Calculated properties

ordered Rb0.375K0.625Cl in R-3m by HSE06 hybrid DFT => calculated least direct gap 6.47 eV, calculated band gap with spin-orbit coupling 6.43 eV
Ta6Ru5Pd in Immm by r2SCAN meta-GGA => interband ε2 (0.5 eV) 106, interband ε2 (0.75 eV) 54, interband ε2 (1 eV) 28, interband ε2 (1.25 eV) 24, interband ε2 (1.5 eV) 21, interband ε2 (2 eV) 27
NiIrVS4 in Imma by r2SCAN meta-GGA => net magnetic moment 0.05 μB/atom
HfTiNi4Al2 in P4/mmm by r2SCAN meta-GGA => mean Bader charge (Hf) 1.54 e, mean Bader charge (Ti) 1.41 e, mean Bader charge (Ni) -1.44 e, mean Bader charge (Al) 1.40 e
C2H6NO4RbS2 in P21/c by r2SCAN+rVV10 => energy above hull 210 meV/atom, cohesive energy 4.02 eV/atom, density 2.27 g/cm³
BaScS2F in P4/mmm by HSE06 hybrid DFT => calculated band gap 2.26 eV
K5H3Br2 in C2/m by r2SCAN+rVV10 => nearest neighbours (K–H) 2.65 Å, nearest neighbours (K–Br) 3.26 Å
ordered Ti2Se2.5S0.5 in C2/m by r2SCAN meta-GGA => mean Bader charge (Ti) 1.61 e, mean Bader charge (Se) -0.96 e, mean Bader charge (S) -1.66 e
ordered Cs0.5K0.5SnSb in P3m1, 121Sb Mössbauer spectrum by r2SCAN+rVV10 => mean isomer shift against InSb -0.26 mm/s
Sm2Ta2O7Cl2 in C2/m by r2SCAN shifted to the HSE06 gap (remark: 4f levels left out) => onset of direct absorption at 1 per μm 4.81 eV, calculated onset above band gap 0.15 eV, onset of direct absorption at 10 per μm 5.64 eV, direct absorption at 589 nm 0.00 per μm, efficiency of an ideal solar cell 0.5 μm thick by direct absorption 0.0 %
ScZr6In in P-6m2 by r2SCAN meta-GGA => elastic constant (C11) 150 GPa, elastic constant (C12) 59.3 GPa, elastic constant (C13) 57.2 GPa, elastic constant (C33) 168 GPa, elastic constant (C44) 39.3 GPa
PbBAsO5 in P31 by r2SCAN + SOC => valence spin splitting 3 meV, conduction spin splitting 8 meV, conduction spin splitting coefficient α 0.20 eV Å
LiCuCO3 in Ibca by r2SCAN meta-GGA => hole mass (along b) 1.2 m_e, hole mass (along a) 8.3 m_e
RbRaNbS4 in P21/m by r2SCAN+rVV10 => distance to the next valence band 0.01 eV
InSnVF6 in P1 by r2SCAN+U+rVV10 => electrons per atom (filled shells, In 5s) 1.8, band centre from the valence band top (filled shells, In 5s) -1.24 eV, electrons per atom (filled shells, In 5p) 0.5, band centre from the valence band top (filled shells, In 5p) -4.41 eV, electrons per atom (filled shells, Sn 5s) 1.7, band centre from the valence band top (filled shells, Sn 5s) -4.27 eV
TiNb6Mo5 in Cmmm by r2SCAN meta-GGA => volume 16.8 Å³/atom